Computed values

## Nb2Ta2C3 (space group #160), tantalum-site vanadium (3-fold site), 1 of 8 replaced
r2SCAN results
density of states within about 0.4 eV of the Fermi level: 0.335 states/eV per atom

## Ag2S (space group P43212)
PBEsol results
density of states within about 0.4 eV of the Fermi level: 0.168 states/eV per atom

## SnGeSi3 (space group #160), neutral vacant germanium site (site 1 of 2), cell size N_atoms = 30
r2SCAN results
density of states within about 0.4 eV of the Fermi level: 0.193 states/eV per atom

## C2AsPTe, isolated sheet
PBEsol results
density of states within about 0.4 eV of the Fermi level: 0.234 states/eV per atom
energy of mixing from C2As2Te and C2P2Te as such sheets: -8.825 meV/atom

## TiZrHf2N4 (space group #12), neutral vacant zirconium site, cell size N_atoms = 32
r2SCAN results
density of states within about 0.4 eV of the Fermi level: 0.279 states/eV per atom

## SnInPBr (space group #160), neutral vacant tin site, cell size N_atoms = 28
r2SCAN results
density of states within about 0.4 eV of the Fermi level: 0.332 states/eV per atom

## B2 TlMg (space group #221), neutral vacant magnesium site, cell size N_atoms = 32
r2SCAN results
density of states within about 0.4 eV of the Fermi level: 0.362 states/eV per atom

## SnTe2 (space group #205)
PBEsol results
density of states within about 0.4 eV of the Fermi level: 0.510 states/eV per atom